Computed values

zinc-blende Si0.5Ge0.5 (F-43m), palladium substitutional on silicon, an ordered alloy, charge +1, spin 1/2, about C3v symmetry, nucleus: Ge with 3 Si at 2.39 to 2.42 Å and 1 Pd at 2.45 Å, 4.06 Å from the atom with the most spin, mean of 3 alike / r²SCAN on HSE06 geometries (remark: sensitive to the k-mesh) / Voronoi spin population of the atom 0.034 electrons
α-quartz silicon dioxide (P3221), arsenic–tin complex (As_Si–Sn_Si), charge 0, spin 1/2, about C1 symmetry, nucleus: Sn with 4 O at 1.90 to 1.93 Å, part of the defect, 3.25 Å from the atom with the most spin / PBEsol on HSE06 geometries (remark: this charge is never the stable one) / Voronoi spin population of the atom 0.003 electrons
monoclinic HfO2 (P21/c), S on O's site next to Ta on Hf's site, charge 0, spin 1/2, on the O site with 3 Hf at a mean 2.08 Å, about C1 symmetry, nucleus: Ta with 6 O at 2.08 to 2.21 Å and 1 S at 2.32 Å, part of the defect and with the most spin / PBEsol on HSE06 geometries / Voronoi spin population of the atom 0.544 electrons
ordered Hf0.5Zr0.5O2 (Pc), silicon–silicon complex (Si_Hf–Si_Hf), polar orthorhombic phase, Hf and Zr in alternate (001) planes, charge -1, spin 1/2, about C1 symmetry, nucleus: Si with 5 O at 1.71 to 1.83 Å, part of the defect, 6.45 Å from the atom with the most spin / PBEsol on HSE06 geometries (remark: this charge is never the stable one) / Voronoi spin population of the atom 0.000 electrons
4H-carborundum (P63mc), tantalum substitutional on silicon, 4H polytype, charge -1, spin 1, on the quasi-cubic site of Si, about C3v symmetry, nucleus: C with 3 Si at 1.83 to 1.84 Å and 1 Ta at 2.07 Å, 2.07 Å from the atom with the most spin, mean of 3 alike / DD-PBE0 on HSE06 geometries / Voronoi spin population of the atom 0.064 electrons
rutile stannic oxide, zinc substitutional on tin, charge +1, spin 3/2, about Cs symmetry, nucleus: Sn with 6 O at 2.01 to 2.15 Å, 2.15 Å from the atom with the most spin, mean of 2 alike / PBEsol on HSE06 geometries (remark: a lower, rearranged state exists; not a gapped ground state in this method) / Voronoi spin population of the atom -0.006 electrons
orthorhombic disilicon dinitride oxide (Si2N2O) (Cmc21), scandium substitutional on silicon, charge 0, spin 1/2, about C1 symmetry, nucleus: Sc with 1 O at 1.87 Å and 4 N at 1.98 to 2.86 Å, part of the defect, 2.19 Å from the atom with the most spin / r²SCAN on HSE06 geometries / Voronoi spin population of the atom -0.012 electrons
2H-aluminium nitride, yttrium substitutional on aluminum, charge +1, spin 1/2, about Cs symmetry, nucleus: Y with 5 N at 2.14 to 2.84 Å, part of the defect, 2.21 Å from the atom with the most spin / r²SCAN on HSE06 geometries / Voronoi spin population of the atom 0.049 electrons
bixbyite indium sesquioxide (Ia-3), osmium substitutional on indium, charge +2, spin 3/2, on the In site with 6 O at a mean 2.18 Å, about S6 symmetry, nucleus: Os with 6 O at 1.97 to 1.98 Å, part of the defect and with the most spin / PBEsol on HSE06 geometries / Voronoi spin population of the atom 1.853 electrons
cubic carbon (C) (Fd-3m), nitrogen–nitrogen complex (N_C–N_C), charge +1, spin 1/2, about D3d symmetry, nucleus: C with 4 C at 1.53 to 1.55 Å, 2.51 Å from the atom with the most spin, mean of 12 alike / r²SCAN on HSE06 geometries / Voronoi spin population of the atom 0.004 electrons
baddeleyite (zirconium oxide), niobium–silicon complex (Nb_Zr–Si_Zr), charge 0, spin 1/2, about C1 symmetry, nucleus: Zr with 7 O at 2.03 to 2.36 Å, 3.5 Å from the atom with the most spin / DD-PBE0 on HSE06 geometries / Voronoi spin population of the atom 0.004 electrons
zircon-type ZrSiO4, fluorine–nitrogen complex (F_O–N_O), charge -1, spin 1/2, about Cs symmetry, nucleus: Si with 4 O at 1.61 to 1.63 Å, 3.67 Å from the atom with the most spin, mean of 2 alike / DFT-HSE06 (remark: this charge is never the stable one) / Voronoi spin population of the atom 0.005 electrons / p-orbital spin population in the atom's PAW sphere 0.002 electrons / d-orbital spin population in the atom's PAW sphere 0.002 electrons
corundum (aluminium oxide), fluorine–lanthanum complex (F_O–La_Al), charge 0, spin 1/2, about C1 symmetry, nucleus: Al with 5 O at 1.78 to 2.07 Å, 2.79 Å from the atom with the most spin / DFT-HSE06 (remark: this charge is never the stable one) / Voronoi spin population of the atom 0.047 electrons / l = 0 projected spin population in the atom's PAW sphere 0.007 electrons / p-orbital spin population in the atom's PAW sphere 0.008 electrons / d-orbital spin population in the atom's PAW sphere 0.004 electrons
germanium-I, substitutional niobium dopant, at the measured lattice, charge -1, spin 1, about Td symmetry, nucleus: Ge with 4 Ge at 2.44 to 2.45 Å, 4.04 Å from the atom with the most spin, mean of 12 alike / r²SCAN on HSE06 geometries (remark: a mean over unlike nuclei or directions) / Voronoi spin population of the atom 0.015 electrons
rutile germanium oxide (P42/mnm), vanadium substitutional on germanium, charge -1, spin 1, about D2h symmetry, nucleus: V with 6 O at 1.97 Å, part of the defect and with the most spin / DD-PBE0 on HSE06 geometries / Voronoi spin population of the atom 1.819 electrons
zinc-blende GaP (F-43m), W on Ga's site, charge +1, spin 1, about Td symmetry, nucleus: Ga with 4 P at 2.35 to 2.40 Å, 3.89 Å from the atom with the most spin, mean of 12 alike / r²SCAN on HSE06 geometries / Voronoi spin population of the atom 0.026 electrons